Computed values

1. FrBrF4 [Immm, #71]: r2SCAN meta-GGA electron effective mass 4.30 m_0
2. Ca2PuO4 [Pbam, #55]: r2SCAN meta-GGA electron effective mass 15.00 m_0